1. amorphous Ga-Zn oxide (Ga:Zn = 1:5), Zn atom (bonded to 4 O; 3.60 Å from the defect) at an O vacancy (charge 0; the missing O was bonded to 1 Ga and 3 Zn; nearest metals Zn at 1.5 Å, Zn at 1.6 Å, Zn at 1.6 Å, Ga at 2.6 Å and Zn at 3.2 Å): DFT (r2SCAN) (remark: not checked against measurements; a learned potential made the glass; with the core hole its sign may differ) initial-state ΔBE(Zn 1s) vs. the Zn mean in the defect-free film -0.45 eV, initial-state chemical shift of the Zn 1s XPS binding energy from the same atom's defect-free value -0.17 eV
2. amorphous Ga-Zn-O with Ga:Zn = 1:1, Zn atom (bonded to 4 O; 3.98 Å from the defect) at an O vacancy (charge +2; the missing O was bonded to 4 Zn; nearest metals Zn at 1.8 Å, Zn at 2.1 Å, Zn at 2.4 Å, Zn at 2.5 Å and Ga at 3.0 Å): DFT (r2SCAN) (remark: not checked against measurements; a learned potential made the glass; without the cell's charged background, about 0.2 eV higher per unit of positive charge; with the core hole its sign may differ) initial-state ΔBE(Zn 1s) vs. the Zn mean in the defect-free film -0.03 eV, initial-state chemical shift of the Zn 1s XPS binding energy from the same atom's defect-free value 0.05 eV
3. amorphous oxide with a metal composition of In:Ga:Zn = 5:1:6, Zn atom (with a share of the trapped electrons; neighbours O at 1.95, 1.96 and 2.05 Å; nearest metal Ga at 2.65 Å; 1.91 Å from the defect) at an O vacancy holding one H (charge -1; as H on metal; the missing O was bonded to 1 In, 1 Ga and 2 Zn; nearest metals Ga at 1.5 Å, Zn at 1.9 Å, In at 2.0 Å, Zn at 2.7 Å and Zn at 2.8 Å): DFT (r2SCAN) (remark: not checked against measurements; a learned potential made the glass; it may ionize in a larger cell; metals trap two of the electrons, and in HSE06 such forms are almost never as stable as charge +1; without the cell's charged background, about 0.2 eV higher per unit of positive charge; with the core hole its sign may differ) initial-state ΔBE(Zn 1s) vs. the Zn mean in the defect-free film 0.85 eV, initial-state chemical shift of the Zn 1s XPS binding energy from the same atom's defect-free value 0.52 eV
4. amorphous In-Zn oxide (In:Zn = 1:3), Zn atom (bonded to 4 O; 3.98 Å from the defect) at interstitial H (charge +1; as a hydroxyl; nearest metals Zn at 2.3 Å, Zn at 2.4 Å, In at 2.6 Å, In at 2.8 Å and In at 2.9 Å): DFT (r2SCAN) (remark: not checked against measurements; a learned potential made the glass; without the cell's charged background, about 0.2 eV higher per unit of positive charge; with the core hole its sign may differ) initial-state ΔBE(Zn 1s) vs. the Zn mean in the defect-free film -0.29 eV, initial-state chemical shift of the Zn 1s XPS binding energy from the same atom's defect-free value 0.03 eV
5. amorphous In-Zn oxide (In:Zn = 1:2), Zn atom (bonded to 3 O; to 4 O without the defect; 2.41 Å from the defect) at an O vacancy (charge 0; the missing O was bonded to 1 In and 3 Zn; nearest metals Zn at 1.7 Å, In at 2.4 Å, Zn at 2.4 Å, Zn at 2.7 Å and Zn at 3.0 Å): DFT (r2SCAN) (remark: not checked against measurements; a learned potential made the glass; with the core hole its sign may differ) initial-state ΔBE(Zn 1s) vs. the Zn mean in the defect-free film 0.95 eV, initial-state chemical shift of the Zn 1s XPS binding energy from the same atom's defect-free value 0.85 eV
6. amorphous oxide with a metal composition of In:Ga:Zn = 3:1:1, Zn atom (bonded to 5 O; 2.41 Å from the defect) at interstitial H (charge +1; as a hydroxyl; nearest metals Ga at 2.4 Å, Zn at 2.4 Å, Zn at 2.7 Å, In at 3.0 Å and In at 3.2 Å): DFT (r2SCAN) (remark: not checked against measurements; a learned potential made the glass; without the cell's charged background, about 0.2 eV higher per unit of positive charge; with the core hole its sign may differ) initial-state ΔBE(Zn 1s) vs. the Zn mean in the defect-free film -0.11 eV, initial-state chemical shift of the Zn 1s XPS binding energy from the same atom's defect-free value 0.24 eV
7. amorphous oxide with a metal composition of In:Ga:Zn = 2:1:3, Zn atom (bonded to 4 O; 2.70 Å from the defect) at an O vacancy with one H 3.6 Å away (charge -1; as H on metal; the missing O was bonded to 1 In, 2 Ga and 1 Zn; the metals nearest to the vacant site are Ga at 1.3 Å, In at 1.7 Å, Zn at 2.7 Å, Ga at 3.1 Å and Zn at 3.3 Å): DFT (r2SCAN) (remark: not checked against measurements; a learned potential made the glass; metals trap two of the electrons, and in HSE06 such forms are almost never as stable as charge +1; without the cell's charged background, about 0.2 eV higher per unit of positive charge; with the core hole its sign may differ) initial-state ΔBE(Zn 1s) vs. the Zn mean in the defect-free film 0.08 eV, initial-state chemical shift of the Zn 1s XPS binding energy from the same atom's defect-free value 0.27 eV
8. a-InGaZnO$_4$ at a low density of 5.24 g/cm³, Zn atom (bonded to 4 O; 3.06 Å from the defect) at an O vacancy with one H 2.5 Å away (charge -1; as H on metal; the missing O was bonded to 2 In and 2 Zn; the metals nearest to the vacant site are In at 1.7 Å, Zn at 1.8 Å, In at 2.1 Å, Zn at 2.3 Å and Ga at 3.4 Å): DFT (r2SCAN) (remark: not checked against measurements; a learned potential made the glass; it may ionize in a larger cell; metals trap two of the electrons, and in HSE06 such forms are almost never as stable as charge +1; without the cell's charged background, about 0.2 eV higher per unit of positive charge; with the core hole its sign may differ) initial-state ΔBE(Zn 1s) vs. the Zn mean in the defect-free film -0.16 eV, initial-state chemical shift of the Zn 1s XPS binding energy from the same atom's defect-free value -0.03 eV